Within scalar-relativistic r2SCAN, the isolated neutral Al–Pd diatomic system (lowest electronic state found, unrestricted calculation) is found to have a number of excess majority-spin electrons at a distance of 0.5 Å of 3, a number of excess majority-spin electrons at a distance of 0.6 Å of 1, a number of excess majority-spin electrons at a distance of 0.7 Å of 3, a number of excess majority-spin electrons at a distance of 0.8 Å of 3, a number of excess majority-spin electrons at a distance of 0.9 Å of 3 and a number of excess majority-spin electrons at a distance of 1 Å of 1. the gas-phase DEA reaction CHF=CH + e⁻ → CHFC + H⁻ (parent molecule: 2-fluorovinyl radical) was studied in B2GP-PLYP-D3(BJ)//ωB97X-D3(BJ) (remark: not checked against measurements), where its thermodynamic threshold (T = 0 K) equals 3.57 eV. Within r2SCAN ΔSCF on r2SCAN+rVV10 geometries, a Br atom (bonded to Ti; accepting an H bond from O; one of 4 alike) of intact adsorbed TiBr4 on hydroxylated α-Al2O3 (0001) facet with bridge-bonded OH at a surface concentration of 15.3/nm² (coverage 0.73 × 10¹⁴ cm⁻²) (remark: not checked against measurements) is found to have an EB(Br 3d5/2) − EB(Br 3d5/2, Br bonded to Ti in TiBr4 gas) of -3.70 eV, a ΔBE_initial(Br 3d5/2) vs. Br bonded to Ti in TiBr4(g) of -2.71 eV and a screening contribution to the Br 3d5/2 binding energy shift with respect to Br bound to Ti in gaseous TiBr4 of -0.99 eV. Within PBE0-D3(BJ)//ωB97X-D3(BJ), the gas-phase dissociation Sb(NMe2) → Sb + NMe2 (remark: not checked against measurements; a ground state's spin is unsure) is found to have a D_0 of 1.86 eV. Within r2SCAN-D4/SMD//B3LYP-D4, the formation of CH3COOH and Si(OH)2(GeH3)(OGeH3) from CH3C(O)OOH and Si(OH)2(GeH3)2 in aqueous solution (1 M in pure H2O, no dissociation, no explicit solvent waters) (remark: checked against only a few measurements) is found to have a change in Gibbs energy on reaction at 25 °C of -455.8 kJ/mol. Within PBEsol, a perovskite SrTiO3 supercell of 4 formula units with 2 Ti replaced by Ga and 1 O removed (lowest arrangement found, stress-free, space group Amm2, pseudocubic axes a ≤ b ≤ c) (remark: not checked against measurements) is found to have a unit cell parameter a of 3.862 Å, a lattice constant b of 3.905 Å, a unit cell parameter c of 3.945 Å, a V/f.u. of 59.50 Å^3 and a mean interoctahedral B–X–B bond angle of 169.3 deg. La replacing Si in beta-silicon carbide (dopant-favourable growth limit, (Δμ_La, Δμ_Si) = (-1.03, -0.58) eV with respect to the elements) was studied in r2SCAN with HSE06 band edges (remark: a lower state may be missing; not converged with the cell's size; not checked against measurements), where its defect formation energy at the valence band maximum (q = +1) equals 5.96 eV. Within ωB97X-D3(BJ), the gas-phase ligand exchange Ni(CH2CHCH2)Cp + SiH3N(CH3)2 → Ni(N(CH3)2)Cp + SiH3CH2CHCH2 (remark: spin-contaminated) is found to have a transition-state entropy at 298 K and 1 bar (relative to the separated reactants, singlet path) of -175.2 J/(mol K) and a zero-point contribution to the transition-state enthalpy (relative to the separated reactants, singlet path) of -0.8 kJ/mol. A free-standing 0.76 nm diameter [110] nanowire of Al (aluminum) (space group Fm-3m) (8 atoms per unit cell) was studied in r2SCAN (remark: another spin state competes), where its density of states at the Fermi level equals 0.649 states/(eV atom). the gas-phase reaction As(OEt)3 + HF → AsF(OEt)2 + EtOH was studied in ωB97M-V//PBE0-D3(BJ) (remark: not checked against measurements), where its 298 K reaction enthalpy equals -31.1 kJ/mol, its reaction Gibbs free energy at 298 K and 1 bar equals -40 kJ/mol, its reaction Gibbs free energy at 500 K and 1 bar equals -48 kJ/mol and its reaction Gibbs free energy at 700 K and 1 bar equals -56 kJ/mol. the decomposition of adsorbed SiH2N(C(CH3)(NCH3))(CH3) to adsorbed N,N'-dimethylacetamidinate and adsorbed SiH2 over Ru(10-11) (Me-amd: N,N'-dimethylacetamidinate) was studied in harmonic transition-state theory on rev-vdW-DF2 (remark: this method missed its lab check on barriers), where its log10 of the forward rate constant in s⁻¹ at 200 °C equals 7.5, its log10 of the forward rate constant in s⁻¹ at 300 °C equals 8.5, its log10 of the forward rate constant in s⁻¹ at 400 °C equals 9.3 and its log10 of the reverse reaction rate per site in s⁻¹ at unit coverages and 300 °C equals 3.2. Within r2SCAN, an O atom (bonded to 3 In and 1 Zn; to 3 In without the defect; 3.69 Å from the defect) at an O vacancy holding one H (charge -1; as H on metal; the missing O was bonded to 1 In, 1 Ga and 2 Zn; nearest metals Zn at 1.6 Å, Zn at 1.9 Å, Ga at 2.2 Å, In at 2.6 Å and Ga at 3.0 Å) in amorphous InGaZnO4 (cooled at 3 K/ps) (remark: such values missed their lab check; a learned potential made the glass; metals trap two of the electrons, and in HSE06 such forms are almost never as stable as charge +1) is found to have a C_Q (e²qQ/h) of ¹⁷O of 2.02 MHz and an asymmetry parameter η of the electric field gradient tensor of 0.83. Within ωB97M-V//r2SCAN+rVV10, the reaction O-H* + Hf(NEtMe)4 → O-Hf(NEtMe)3* + HNEtMe (first ligand exchange) on monoclinic HfO2(-111) with hydroxyl coverages of 2.3 OH/nm² (terminal) and 2.3 OH/nm² (bridging) (1.31 nm² simulation cell) (remark: r2SCAN+rVV10 missed its lab check on barriers; a lower path may exist) is found to have an activation energy with respect to the adsorbed reactant of 0.28 eV, an ETS − E(separated reactants) of -2.63 eV and a backward barrier from the adsorbed products of 0.87 eV. Within RPBE//rev-vdW-DF2, c-C(CC)CCH(O)CHCHCH/Mo(111) (remark: the same calculation in rev-vdW-DF2 missed its lab check) is found to have a ΔEf (vs. CH4(g), H2O(g), H2(g)) of 9.72 eV. Within rev-vdW-DF2, bis(1-dimethylamino-2-methyl-2-propoxo)nickel adsorbed on bare Cu(111) (associative (non-dissociative) adsorption at 0.67 nm⁻²) (remark: partly dissociated, with a bond stretched by over 18%) is found to have a d_min(Ni_ads-Cu_surf) of 2.42 Å. A surface Ir atom (bonded to 9 Ir, and to Cl of the adsorbate; 1.2 Å below the adsorbate-free surface's top heavy atom; one of 2 alike) beside intact adsorbed HfCl4 on (111) surface of iridium with 25% of its fcc hollows occupied by oxygen in a 2×2 superstructure (coverage 0.98 × 10¹⁴ cm⁻²) was studied in r2SCAN+rVV10, where its smallest bond length d(Ir–Ir) equals 2.70 Å, its longest Ir–Ir bond length equals 2.74 Å and its Ir–Cl(ads) bond length equals 2.44 Å. charge-compensated Ga-doped tetragonal Hf0.5Zr0.5O2 (P42/nmc) with Ga on 12.5% of cation sites and vacancies on 3.12% of O sites (in-plane cell vectors of the polar phase's (111) plane scaled by 0% biaxial strain, own orientation of lowest energy, one special quasi-random Hf14Zr14Ga4O62 cell) was studied in r2SCAN (remark: the same calculation in r2SCAN+rVV10 missed its lab check; the tetragonal cell is distorted, and is tetragonal only on average; linear only in small fields), where its mean static dielectric constant at fixed strain equals 28.2, its out-of-plane static permittivity at fixed strain, fourfold axis about 55° from the film normal equals 26.2, its minimum principal value of the static relative permittivity tensor at fixed strain equals 21.2, its middle principal static relative permittivity at fixed strain equals 29.4 and its ε_max^S (static, largest principal value) equals 34.0. Within HSE06-D3(BJ)//r2SCAN+rVV10 with a CCSD(T) cluster correction, the etch step (*N)3Si(NH2) + HF(g) → (*N)3SiF + NH3(g) (HF replacing NH2) on amorphous Si3N4 with 4.3 NH2 and 4.3 NH per nm² (at the Si that starts bonded to N at 1.72, N at 1.75, N at 1.77 and N at 1.77 Å, whose 1.72 Å bond breaks, 1.16 nm² cell) (remark: not checked against measurements; one patch of a glass that a learned potential made; one site of one small amorphous model; the surface is metastable, as it has a lower form) is found to have a reactant adsorption energy (negative if bound) of -0.83 eV. Within ωB97M-V//ωB97X-D3(BJ), the gas-phase dissociative ionization e⁻ + RuO2F → RuOF⁺ + O + 2 e⁻ (remark: not checked against measurements; unsure, as CCSD(T) disagrees) is found to have a thermodynamic threshold (T = 0 K) of 13.41 eV. The initial uptake of RuO4 after the inhibitor N,N-dimethylaniline (100 Pa; a layer with a one-molecule gap in each cell wherever it stays) on bare Ru(0001) vs. methylated amorphous SiO2 standing in for SiOCH, σ(Si-CH3) = 2.8 nm⁻², σ(OH) = 1.4 nm⁻² (precursor pressure at the surface 10 Pa) was studied in transition-state theory on optB88-vdW//r2SCAN+rVV10 (no better than guessing on published processes) (remark: r2SCAN+rVV10 missed its lab check on sticking probabilities; first steps on ideal surfaces, not a film's selectivity; one patch of a glass that a learned potential made; the slab may have a lower form; this approach missed its lab check on selectivity; uptake on Ru(0001) may be too high; uptake on SiOCH may be too low), where its orders of magnitude by which uptake on Ru(0001) is faster than on SiOCH at 150 °C equals 12.0, its orders of magnitude by which uptake on Ru(0001) is faster than on SiOCH at 250 °C equals 10.5 and its orders of magnitude by which uptake on Ru(0001) is faster than on SiOCH at 350 °C equals 9.5. CH3C(C)CH2(ads) → CH2C(C)CH2(ads) + H(ads) on Al-terminated Al3Ta(110) was studied in rev-vdW-DF2 (remark: this method missed its lab check), where its energy barrier for the surface reaction from the adsorbed initial state equals 1.32 eV. a free-standing (111) film of 5 cation layers cut from polar orthorhombic (Pca21) ZrO2 (polar axis c, with 1 HCl taken up on each face per 46 Å² cell) was studied in one-shot HSE06 on r2SCAN+rVV10 orbitals and geometries (remark: not checked against measurements; it may have no barrier to the lower form; sensitive to the arrangement of H; only metastable), where its change in ionization potential relative to the bare film (from the bulk VBM, averaged over both surfaces) equals 0.25 eV. Within rev-vdW-DF2, the reaction Ni(Cp)* → Ni* + (Cp)* on Al/Ni-terminated NiAl(110) precovered with 12.8 Al per nm² (periodic surface cell of 0.94 square nanometres) (remark: this method missed its lab check on clean surfaces' barriers; the barrier may be too high, as the path starts above the reactants' lowest state; the saddle is mainly another motion than the bond's breaking; it binds differently on the clean surface) is found to have a transition-state energy relative to that on the clean surface, both referenced to the gas phase of -1.48 eV. Within HSE06, a N monovacancy in wurtzite gallium nitride (space group P6_3mc) (total magnetization (μB): 1 for q = +2, 0 for q = +1) (remark: one charge is never the lowest (negative U); such values missed their lab check) is found to have a Franck–Condon energy EFC in final charge state +2, from the ground-state geometry of initial charge state +1 of 0.81 eV, a mean number of phonons emitted (Huang–Rhys factor) on relaxing in charge state +2 from the charge +1 geometry of 33, an effective phonon energy ħΩ in charge state +2, along the +2/+1 configuration coordinate of 21 meV, a Franck–Condon energy EFC in final charge state +1, from the ground-state geometry of initial charge state +2 of 0.93 eV, a mean number of phonons emitted (Huang–Rhys factor) on relaxing in charge state +1 from the charge +2 geometry of 34 and an effective phonon energy ħΩ in charge state +1, along the +2/+1 configuration coordinate of 24 meV. gaseous FCN (name: cyanogen fluoride) was studied in ωB97M-V//ωB97X-D3(BJ), where its N 2p contribution to the orbital occupied by the extra electron at the optimized anion geometry equals 30 %, its C 2s contribution to the orbital occupied by the extra electron at the optimized anion geometry equals 24 %, its F 2p contribution to the orbital occupied by the extra electron at the optimized anion geometry equals 18 %, its C 2p contribution to the orbital occupied by the extra electron at the optimized anion geometry equals 18 %, its proportion of the added electron's orbital lying outside the occupied shells of the free atoms at the optimized anion geometry equals 8 % and its r_rms (added-electron orbital, anion at its optimized geometry) equals 1.6 Å. The band of the skeletal bend at C bonded to Mo and O (mixed with the skeletal bend at Mo bonded to five C and O; the 3rd highest in wavenumber of 4 such; one mode per cell) at the reacting site after the step Mo(CO)6 → Mo(CO)5* + CO on α-cristobalite SiO2(101) surface with 4.9 single silanol groups per nm² (slab model with a cell area of 1.6 nm²) was studied in r2SCAN+rVV10 (remark: not checked against measurements; the product may have lower forms), where its out-of-plane IR intensity per cell equals 0.6 km/mol. Within r2SCAN with HSE06 band edges, P replacing N in ScAl7N8 (space group Cm) (ordered alloy, Wyckoff position 2a, coordinated by 4 Al at an average distance of 1.94 Å) (remark: a further charge may be stable) is found to have a maximum stable charge state, q_max of 6 e and a lowest stable charge state of 0.00 e. Within LDA, a HfS2 bilayer with antiparallel layers shifting laterally from AbC AcB to AbC BaC stacking order (biaxial strain ε = -2%, site order: bottom to top, uppercase = anion) (remark: not checked against measurements) is found to have a C11 component of the monolayer's 2D stiffness tensor of 97.3 N/m and a C12 component of the monolayer's 2D stiffness tensor of 20.4 N/m. Si on P's site in zinc-blende InP (space group F-43m) (charge -1, no free-carrier scattering, 1e20 defects/cm³) was studied in PBEsol (partly with r2SCAN force constants) + T-matrix and Boltzmann transport (remark: the same calculation in r2SCAN missed its lab check on dopants that give free carriers; the change in the bonds probably reaches beyond the atoms calculated), where its ⟨τph-def⁻¹⟩ at 0.5 THz (mass difference only) equals 3.7e-05 ns⁻¹, its ⟨τph-def⁻¹⟩ at 1 THz (mass difference only) equals 0.00081 ns⁻¹, its ⟨τph-def⁻¹⟩ at 1.5 THz (mass difference only) equals 0.0089 ns⁻¹, its ⟨τph-def⁻¹⟩ at 2 THz (mass difference only) equals 0.030 ns⁻¹ and its ⟨τph-def⁻¹⟩ at 3 THz (mass difference only) equals 0.0038 ns⁻¹. the elementary step OSiO* + * → SiO* + O* on C54-TiSi2(111) with Si termination was studied in harmonic transition-state theory on r2SCAN+rVV10//rev-vdW-DF2 (remark: the same calculation in rev-vdW-DF2 missed its lab check on barriers; the surface itself rearranges; a lower minimum than the products' lies just after the saddle), where its log10 of the reverse reaction rate per site in s⁻¹ at unit coverages and 300 °C equals 8.6. the gas-phase DEA reaction FeCl(CO)3 + e⁻ → Fe(CO)3⁻ + Cl was studied in r2SCAN-D4//ωB97X-D3(BJ) (remark: not checked against measurements; a ground state's spin is unsure), where its thermodynamic threshold (T = 0 K) equals 1.53 eV. the reaction Mo(CH3C(CH2)(CH3)N)((CH3)3CN)(N(CH3)2)2* → Mo((CH3)3CN)(N(CH3)2)2* + CH3C(CH2)(CH3)N* on Si-terminated hexagonal MoSi2(10-11) was studied in optB88-vdW//rev-vdW-DF2 (remark: the same calculation in rev-vdW-DF2 missed its lab check; the saddle has no imaginary mode on a rigid slab; the barrier may be too low, as DFT didn't follow the whole path), where its energy barrier for the surface reaction from the adsorbed initial state equals 0.85 eV.